Compound	Case	Method	Excess volume of the cell with one added C atom over the pristine cell [Å^3]	ΔM_tot of the cell on adding one C atom [Bohr magnetons]
higher manganese silicide Mn4Si7	C_i	r²SCAN	8.9	2